Computed values

| Crystal | Symmetry | Case | Theory | Remark | Result |
|---|---|---|---|---|---|
| In2O3 in the amorphous state | - | O atom (bonded to 3 In; 3.03 Å from the defect) at an O vacancy holding one H (charge +1; as H on metal; the missing O was bonded to 3 In; nearest metals In at 2.3 Å, In at 2.7 Å, In at 2.8 Å, In at 2.8 Å and In at 3.6 Å) | HSE06 on r2SCAN geometries | such values missed their lab check; a learned potential made the glass | ¹⁷O quadrupolar coupling constant C_Q 5.55 MHz |
| aqueous equilibrium C4H16N3³⁺ ⇌ C4H15N3²⁺ + H⁺ | - | ligand, in any protonation state: diethylenetriamine | ωB97M-V/SMD//B3LYP-D4 with no outer waters and a literature proton hydration energy | this method missed its lab check; the method's mean absolute error on like measurements is 3.0 log units | −log Ka at 25 °C -0.1; standard reaction free energy ΔG° at 25 °C -0.6 kJ/mol |
| adsorbed H on the Cl-saturated Si(111) surface, one Cl per surface Si atom | - | adsorbate density 0.87 nm^-2 | RPBE-D3//r2SCAN+rVV10 | not checked against measurements; at best metastable, as a reacted form is lower in r2SCAN+rVV10; a bond of the surface opens | E_ads (negative for stable adsorption) -0.51 eV; adsorption energy per half H2 molecule consumed, free H2 as reference 1.78 eV |
| 4H-SiC | P63mc, No. 186 | C-site Se (Se_C), at the h site of C, total magnetic moment 0 μ_B for q = +2 and 1 μ_B for q = +1 | HSE06 | - | trap level Et − Ev (+1/+2) 2.51 eV; trap depth Ec − Et (+1/+2) 0.63 eV |
| clean (0001) facet of Ru | - | reaction Ru(dmpd)2 → C14H21Ru* + H* (by C-H scission; Ru(dmpd)2 = bis(2,4-dimethylpentadienyl)ruthenium) at a full inhibitor layer of acetylacetone (enol) (bound by Hacac → C5H7O2* + ½ H2; 2.5 per nm²), less one molecule per cell,, 1.57 nm² surface unit cell | rev-vdW-DF2//r2SCAN+rVV10 | not checked against measurements | apparent barrier (transition state vs. separated reactants) 0.02 eV; ETS − EIS, with the adsorbed state as initial state (IS) 0.91 eV; ETS(inhibited) − ETS(uninhibited), each at its best site 2.97 eV; reaction energy from the separated reactants to the adsorbed products -0.59 eV |
| freestanding (110)-oriented film of rocksalt MgO (Fm-3m, 10 cation layers thick) | - | 2×2 cell of area 50 Å², 2 O on each side replaced one-for-one with NH | r2SCAN+rVV10 | not checked against measurements; sensitive to the arrangement of H | average cation–NH bond length for NH coordinated to 4 cations on the lower-vacuum-level face 2.16 angstrom; mean Bader charge on NH coordinated to 4 cations on the lower-vacuum-level side -1.58 e; mean bond length of oxygen with 4 cation neighbours on the face of lower vacuum level E_vac 2.01 angstrom; average QTAIM atomic charge of O coordinated to 4 cations at the surface with the lower vacuum level -1.64 e |
| amorphous indium-zinc oxide (1:1 In:Zn) | - | O atom (bonded to 2 In and 2 Zn; 2.94 Å from the defect) at an O vacancy holding one H (charge +1; as H on metal; the missing O was bonded to 3 In and 1 Zn; nearest metals Zn at 1.9 Å, In at 2.2 Å, In at 2.6 Å, In at 2.7 Å and Zn at 2.7 Å) | r2SCAN | such values missed their lab check; a learned potential made the glass; the sign means little, as η is near 1 | ¹⁷O quadrupolar coupling constant C_Q 1.54 MHz; asymmetry parameter of the nuclear quadrupole interaction 0.94 |
| SiCl on CoSi2(110) with mixed Co/Si termination | - | 1.21 nm² surface supercell | rev-vdW-DF2 | the surface itself rearranges; at best metastable in rev-vdW-DF2; a forced packing, past saturation | work function for an areal density of 10.7 adsorbates per nm² 5.24 eV; mean Bader charge per adsorbate at 10.7 per nm² 0.12 e |
| Rh(CH2CHCH2)(CO)2* → Rh(CO)2* + CH2CHCH2* on Al/Rh-terminated RhAl(110) | - | - | rev-vdW-DF2 | this method missed its lab check | forward activation barrier from the adsorbed reactant 0.53 eV; transition-state level on the energy profile, with the gas-phase reactant as zero -2.42 eV |
| substrate-free Hf0.5Zr0.5O2 film with a thickness of 8 cation layers, cut parallel to the (011) plane of the polar Pca21 crystal | - | polar axis c, Hf and Zr in alternate planes, at +3% biaxial strain, with 1 × (OH⁻ added on the positive face and H⁺ added on the negative face) per 40 Å² cell | r2SCAN+rVV10 | not checked against measurements | mean bond length of oxygen with 2 cation neighbours on the negatively polarised face 2.08 angstrom; Bader charge averaged over O atoms bound to 2 cations on the face with negative polarization charge -1.32 e; mean bond length of oxygen with 3 cation neighbours on the negatively polarised face 2.14 angstrom; Bader charge averaged over O atoms bound to 3 cations on the face with negative polarization charge -1.32 e; d_avg(OH–cation) for 2-fold coordination at the negative polar surface 2.23 angstrom; average QTAIM charge of OH with 2 cation neighbors at the surface with negative polarization charge -0.72 e |
| low-density a-InGaZnO4 (ρ = 5.24 g/cm³) | - | In atom (with a share of the trapped electrons; neighbours O at 2.15, 2.18, 2.31 and 2.35 Å; nearest metal Zn at 2.64 Å; 2.8 Å from the defect) at interstitial H (charge -1; as a hydroxyl; nearest metals Ga at 2.5 Å, In at 2.8 Å, Zn at 3.1 Å, Ga at 3.2 Å and Zn at 5.4 Å) | HSE06 ΔSCF on r2SCAN geometries | not checked against measurements; a learned potential made the glass; it may ionize in a larger cell; metals trap two of the electrons, and in HSE06 such forms are almost never as stable as charge +1; includes a lasting rearrangement of the glass; without the cell's charged background, about 0.2 eV higher per unit of positive charge | In 3d binding energy relative to the average for indium in the defect-free film -0.49 eV |
| reaction chd* → cyclo[CH2CHCHCHCHCH]* + H* on Si-terminated hexagonal MoSi2(10-11) | - | chd: 1,3-cyclohexadiene | optB88-vdW//rev-vdW-DF2 | the same calculation in rev-vdW-DF2 missed its lab check | forward activation barrier from the adsorbed reactant 1.22 eV; transition-state level on the energy profile, with the gas-phase reactant as zero -0.24 eV |
| non-crystalline Al2O3 with 7.2 surface OH groups per square nanometer | - | reaction phenol → OPh* + H* (by O-H scission), 1.11 nm² periodic slab, gas held at 10 Pa | transition-state theory on HSE06-D3(BJ)//r2SCAN+rVV10 | r2SCAN+rVV10 missed its lab check on sticking probabilities; a lower path may exist; includes a surface proton's move; one patch of a glass that a learned potential made; the slab has a lower form; with estimated vibrations | log10 of the surface reaction rate constant relative to the adsorbed state, k in s⁻¹, T = 250 °C 4.6 |
| Ru at the Σ3 (112)[1-10] symmetric tilt grain boundary in bcc Mo | - | one solute atom per 0.73 nm² | PBEsol | only its sign in r2SCAN was checked against measurements | change in Griffith work of interfacial separation per solute atom (Rice-Wang, negative if embrittling), solute at the energetically preferred site on either fracture surface -0.25 eV |
| NH3 adsorbed on W(110), with half a layer of O in threefold hollows (2×1) | - | coverage 0.88 per nm², intact | RPA@PBEsol//r2SCAN+rVV10 | not checked against measurements | E_ads (negative for stable adsorption) -1.09 eV |
| wurtzite GaN with Lu on 16.7% of the cation sites | - | (0001) film at +2% biaxial strain, one quasi-random Ga40Lu8N48 cell | LDA | not checked against measurements | longitudinal bulk acoustic wave velocity along the c axis, open circuit 6.44 km/s |
| neutral C atom interacting with a neutral V atom in vacuum | - | lowest state found, E(AB) − E(A) − E(B) | scalar-relativistic ωB97M-V | not checked against measurements | V(r = 0.8 Å) 55.89 eV; V(r = 0.9 Å) 29.84 eV; V(r = 1 Å) 14.72 eV; V(r = 1.1 Å) 6.167 eV; V(r = 1.2 Å) 1.251 eV; V(r = 1.3 Å) -1.516 eV |
| the gas-phase reaction ZnMe(nPr) → ZnHMe + propene | - | - | transition-state theory on r2SCAN-D4//PBE0-D3(BJ) | not checked against measurements | log10 of the first-order rate coefficient at the high-pressure limit, in s⁻¹, at 200 °C -5.5; log10 of the first-order rate coefficient at the high-pressure limit, in s⁻¹, at 300 °C -2.2; log10 of the first-order rate coefficient at the high-pressure limit, in s⁻¹, at 400 °C 0.1 |
| CH3C(CH)CH3* → CH3C(C)CH3* + H* on Rh(111) | - | - | harmonic transition-state theory on r2SCAN+rVV10//rev-vdW-DF2 | the same calculation in rev-vdW-DF2 missed its lab check on barriers; the slab's lower magnetic state isn't used | log10 k_fwd (s⁻¹) at 200 °C 12.6; log10 k_fwd (s⁻¹) at 300 °C 12.7; log10 k_fwd (s⁻¹) at 400 °C 12.8; common logarithm of the rate constant of the back reaction in s⁻¹ per site, at 300 °C and unit coverages 7.2 |
| hydroxylated rutile SnO2(110), with 4.7 terminal OH and 4.7 bridging OH per nm², after adsorbing 4.7 HCl per nm² | - | 1.29 nm² cell | r2SCAN+rVV10 | sensitive to the slab's thickness | VBM of the upper half of the slab vs. vacuum -7.78 eV; local LUMO energy in the slab's upper half (vacuum level as zero) -5.83 eV |
| (101)-oriented α-cristobalite SiO2 with a single-silanol surface concentration of 4.9 × 10¹⁴ cm⁻² | - | C atom (in C6H20HfN3O3Sn; bonded to 3 H and N; one of 6 alike) of the adsorbed product of the step Hf-O-H* + Sn(NMe2)4 → Hf-O-Sn(NMe2)3* + HNMe2 (earlier: HfCl4 binds at O-H and loses Cl as HCl, then H2O replaces the grafted group's Cl with OH, releasing HCl (three times)), 0.61 nm⁻² coverage | r2SCAN ΔSCF on r2SCAN+rVV10 geometries | its lab check passed, but had no case like this; the product may have lower forms | carbon 1s ionisation energy referred to the adsorbate-free surface's vacuum level after calibration against a single measured line 291.42 eV |
| 2-atom Co cluster on TiN(111) capped by 1 ML NH occupying the N sites of the following layer | - | minimum-energy surface-parallel geometry | r2SCAN+rVV10 | an idealized termination | shortest Co-Co bond length in the cluster 2.73 angstrom; shortest interatomic distance to N in the surface 1.86 angstrom; Q_Bader of the cluster 1.25 e; Hirshfeld net spin population N↑ − N↓ of the cluster 0.0 Bohr magnetons; adhesion energy of the cluster to the support, without cluster relaxation energy (positive = attractive) 4.72 eV |
| amorphous In-Ga-Zn-O (In:Ga:Zn = 1:2:1) | - | O atom (bonded to 3 Ga; 2.31 Å from the defect) at interstitial H (charge +1; as a hydroxyl; nearest metals In at 2.7 Å, Ga at 2.9 Å, In at 2.9 Å, Ga at 3.2 Å and Ga at 3.3 Å) | r2SCAN | such values missed their lab check; a learned potential made the glass; includes a lasting rearrangement of the glass | ¹⁷O quadrupolar coupling constant C_Q 5.34 MHz; asymmetry parameter of the nuclear quadrupole interaction 0.30 |
| Al(100) slab, initially bare, with H surface coverage of 9.4 atoms per square nanometre | - | reaction H(g) → H(surface), surface unit cell of 1.27 nm² | rev-vdW-DF2//r2SCAN+rVV10 | r2SCAN+rVV10 missed its lab check | mean energy of reaction for building up this coverage from zero -2.41 eV |
| Cu | Fm-3m, No. 225 | interstitial O paired with Al substituting for Cu, 108-site supercell, pair separation 4.05 Å, 1 common host neighbor, O coordinated by 6 Cu | RPBE on rescaled r2SCAN geometries | not checked against measurements | binding energy (positive for attraction) 0.029 eV |
| CaPdPb | Pnma | r2SCAN structure, axes b < a < c | LAK + Boltzmann transport with a constant relaxation time | the same calculation in r2SCAN missed its lab check on Hall coefficients for a constant mean free path | ordinary low-field Hall coefficient RH for B ∥ a at 295 K (negative for electrons) 0.429 ×10⁻¹⁰ m³/C; ordinary Hall coefficient R0 at 295 K in a weak field parallel to b (negative for electron-like carriers) -3.99 ×10⁻¹⁰ m³/C; low-field ordinary RH (295 K, H ∥ c) -4.25 ×10⁻¹⁰ m³/C; directional mean of the ordinary Hall coefficient for ωcτ ≪ 1 at 295 K (RH < 0 for electrons) -2.60 ×10⁻¹⁰ m³/C |
| ZnO with the flat-layer hexagonal structure, held unbuckled | - | epitaxially strained to the (0001) plane of the wurtzite phase at -3% biaxial strain | HSE06 on r2SCAN+rVV10 geometries | not checked against measurements | highest occupied eigenvalue with the wurtzite film's set to zero (anion alignment) 0.41 eV; ΔEc (conduction-band edge minus that of the wurtzite film, anion-referenced) 0.73 eV |
| Zr-O bond breaking by F⁻(aq) in ZrO2 modeled as a ZrF3-OZr(OH)3 cluster | - | microsolvated by 3 additional H2O, etchant at 1 M, associative route (new group binds the metal first), not the lowest identified | LC-ωPBE-D3(BJ)/SMD//B3LYP-D4 | this method missed its lab check; the metal has fewer neighbors than in many solids, so may react far more easily than its film; the metal may hold too few waters; ωB97M-V's barriers on metals are below measured ones; forms with a further bridge, which can be much lower, were left out | Gibbs free energy of activation ΔG‡ at 25 °C for the greatest climb from the reactants or any previously reached minimum 69.9 kJ/mol |
| appearance of O⁺ from gaseous CrO2(NH2)2 under electron impact (co-products: CrO(NH2)2 + 2 e⁻) | - | - | PBE0-D3(BJ)//ωB97X-D3(BJ) | not checked against measurements; the double hybrid and the other functionals disagree; a structure keeps a stray imaginary mode | 0 K thermochemical threshold energy 18.22 eV |
| one Ag atom on a substrate-free GaSe single layer with an isolated Se vacancy in the uppermost Se plane | - | - | rev-vdW-DF2 on r2SCAN+rVV10 geometries | not checked against measurements; from below, a trap on the path costs more to leave | penetration barrier from above, relative to the landing site 1.59 eV; permeation barrier through the sheet from the lower side, relative to the adsorption site where the atom lands 0.55 eV |
| an As dangling bond (backed by three Ga) near the interface of HfO2 on GaAs(110) | - | 0.9 Å into the GaAs from interface 1, the upper (110) face of GaAs against HfO2 | HSE06 | one site in one model | integrated spin density in charge state -1 0.00 Bohr magnetons; distance from the As atom to its nearest bonded neighbor, Ga, in the -1 charge state 2.409 angstrom; Q(As) from IAO analysis, charge state -1 -0.33 e |
| AlH2(NiPr2)(g) dissociating to AlH2(g) and NiPr2(g) | - | - | r2SCAN-D4//ωB97X-D3(BJ) | not checked against measurements | 0 K bond dissociation energy 3.67 eV |